Simulation summary

r2SCANh gives MgZrN2 (space group I41/amd) a net magnetization of 0.00 Bohr magnetons per atom.

rev-vdW-DF2 predicts that orthorhombic TbTeBr (space group Pmmn) has a theoretical density of 5.84 g/cm3 and a decomposition energy (negative if stable) of 31 meV/atom.

an optimally tuned hybrid (PBE-based, with a spin-orbit correction) gives monoclinic Rb3GaO3 (space group C2/m) a calculated Eg,dir − Eg,fund (OT hybrid functional) of 0.00 eV.

vdW-DF-cx gives trigonal Sr2ZrN2 (space group P-3m1) a heat of formation of -1.15 eV/atom.